First-principles data

With DFT-PBE, we obtain for the (112̄0) surface of SnSiGe₂ (P3m1, trigonal) (6.2 Å layer with hydrogen surface passivation) a CBM depth below vacuum of 3.3 eV. Calculations on the (112̄0) surface of Sc₃InN₄ (R3̄m, rhombohedral) (film thickness 8.1 Å) with DFT (LDA) (remark: doubtful: it includes the strain energy of another functional's geometry) yield a surface energy σ of 2.8 J/m^2. With r2SCAN+rVV10, we obtain for a sheet of WMoO₆ (Pm, monoclinic) (2-layer-thick film) (remark: doubtful) an ionization potential (IP) of 9.2 eV. With DFT-PBEsol, we obtain for hexagonal lanthanum oxysulfide (P3̄m1, trigonal) a theoretical maximum gap around the Fermi energy of 2.968 eV and a theoretical energy gap between occupied and unoccupied states of 2.968 eV. With DFT-PBEsol, we obtain for the (010) surface of InGaAlN₃ (Cm, monoclinic) (film thickness 4.9 Å) a surface energy σ of 1.9 J/m^2. Calculations on a (100) film of NbWO4 (about 10 Å thick ({110} on the underlying tetragonal axes), with S for the outermost O) with DFT-PBEsol yield an E_vac − EF of 4.9 eV. Calculations on the (112̄0) surface of InGaP₂ (R3̄m, rhombohedral) (film thickness 3.7 Å) with DFT-PBEsol yield a N(E) within ~0.2 eV of EF of 0.295 states/eV per atom. Calculations on the (110) surface of lithium fluoride (film thickness 12.9 Å) with HSE06@PBE yield an ionization potential (IP) of 9.0 eV. When LiF (Fm-3m) is measured, the ionisation energy is 12 eV (photoemission threshold, Eg + Ea).